DFT results

r²SCAN run on Rb2CoPu3O12 (R-3m) finished: magnetic moment = 0.17 μB/atom
r²SCAN+U run on K3La2CeO6 (C2/m) finished: magnetic moment = 0.08 μB/atom
r²SCAN run on MnY2Ge3 (Pmm2, #25) finished: magnetic moment = 0.59 μB/atom
r²SCAN+rVV10 run on NpNaK2Br6 (P21/c, #14) finished: magnetic moment = 0.40 μB/atom
r²SCAN run on Ni7Pt4Ge (Cm) finished: magnetic moment = 0.48 μB/atom
r²SCAN run on UHfN2 (R-3m) finished: magnetic moment = 0.53 μB/atom
r²SCAN run on AgTiSnS4 (Imma) finished: magnetic moment = 0.00 μB/atom
r²SCAN run on Co12HfB6 (R-3m, #166) finished: magnetic moment = 0.49 μB/atom
r²SCAN run on SnZnTi4 (C2/m, #12) finished: magnetic moment = 0.00 μB/atom
r²SCAN run on Th2Ni17-type Co17Y2 finished: magnetic moment = 1.50 μB/atom; vs measured: saturation moment per atom = 1.41 μB (hexagonal, low temperature)
r²SCAN+U run on Ba2CaCu2ZnO6 (P4/mmm) finished: magnetic moment = 0.00 μB/atom
r²SCAN+U run on CsUBr5 (C2/c) finished: magnetic moment = 0.00 μB/atom
r²SCAN run on Ti2MnLi3S6 (C2/m, #12) finished: magnetic moment = 0.00 μB/atom
r²SCAN run on Co3SrGe2 (P63/mmc, #194) finished: magnetic moment = 0.00 μB/atom
r²SCAN run on PdNb5Ti6 (Immm, #71) finished: magnetic moment = 0.00 μB/atom
r²SCAN run on PtNi9Ti2 (P4/mmm, #123) finished: magnetic moment = 0.12 μB/atom